Computed values

r2SCAN+SOC gives orthorhombic F5SbTl2 [Cmcm] a SOC-induced valence-band spin splitting of 0.00 meV, a valence-band linear Rashba/Dresselhaus spin-splitting coefficient of 0.00 eV Å, a conduction-electron spin splitting of 0.00 meV and a SOC-induced spin-splitting parameter α (conduction band) of 0.00 eV Å.